DFT results

Within DFT-r2SCAN, SrMgSn (No. 186) is found to have a shear modulus of 28.8 GPa, an E-modulus of 68.2 GPa, a Poisson's ratio ν of 0.18, a D_calc of 4.28 g/cm3, a bulk modulus B of 33.3 GPa and a Ranganathan–Ostoja-Starzewski anisotropy index of 0.98.

Zr2CoPt (Amm2) was studied in DFT-r2SCAN, where its shear modulus equals 45.6 GPa, its E-modulus equals 124 GPa, its Poisson's ratio ν equals 0.36, its D_calc equals 10.1 g/cm3, its bulk modulus B equals 152 GPa and its Ranganathan–Ostoja-Starzewski anisotropy index equals 1.1.